* KZr2Se6 (Immm): r2SCAN+rVV10 enthalpy of formation -1.37 eV atom⁻¹
* La4SbTe3 (I4/mmm): r2SCAN+rVV10 enthalpy of formation -1.79 eV atom⁻¹
* Ni3RuGa4 (P4/mmm): r2SCAN enthalpy of formation -0.36 eV atom⁻¹
* Sc6ZnSb2 (P-62m): r2SCAN enthalpy of formation -0.68 eV atom⁻¹
* FeAu2F8 (P21/c): r2SCAN+U enthalpy of formation -1.60 eV atom⁻¹
* LiCe2N3 (Immm): r2SCAN enthalpy of formation -1.38 eV atom⁻¹
* C10H14CoN8O2 (C2/m): r2SCAN+rVV10 enthalpy of formation -0.12 eV atom⁻¹
* YGeS (P4/nmm): r2SCAN enthalpy of formation -1.52 eV atom⁻¹
* ScZrIrPd (F-43m): r2SCAN enthalpy of formation -0.92 eV atom⁻¹
* Ca2Ga5Ge (Cmcm): r2SCAN enthalpy of formation -0.46 eV atom⁻¹
* CaInN (P4/nmm): r2SCAN enthalpy of formation -0.69 eV atom⁻¹
* K3CaHg2F9 (P-3m1): r2SCAN enthalpy of formation -2.65 eV atom⁻¹
* BiGaO3 (R-3): r2SCAN+rVV10 enthalpy of formation -1.68 eV atom⁻¹
* NaAuH2 (R-3m): r2SCAN enthalpy of formation -0.23 eV atom⁻¹
* ScTiCuZn (F-43m): r2SCAN enthalpy of formation -0.20 eV atom⁻¹
* Y6CuSe3S2 (C2/m): r2SCAN enthalpy of formation -1.84 eV atom⁻¹
* Cu2Ge (Pnma): r2SCAN enthalpy of formation 0.12 eV atom⁻¹
* LaNiRhGe2 (I-4m2): r2SCAN enthalpy of formation -0.79 eV atom⁻¹
* Ni4Ga3Al (R3): r2SCAN enthalpy of formation -0.46 eV atom⁻¹
* MnZrTe3 (P21/m): r2SCAN+rVV10 enthalpy of formation -0.78 eV atom⁻¹
* LaSc3Se6 (P21/m): r2SCAN enthalpy of formation -2.04 eV atom⁻¹
* La2Pd3ZnP4 (P-4m2): r2SCAN enthalpy of formation -0.99 eV atom⁻¹
* Rh7IrPt4 (P-3m1): r2SCAN enthalpy of formation -0.01 eV atom⁻¹
* La4MgIr (F-43m): r2SCAN enthalpy of formation -0.43 eV atom⁻¹